Au/Ir/Pd(111) (ε = +1.1%) / RPBE with the computational hydrogen electrode / overpotential η of oxygen reduction 0.713 V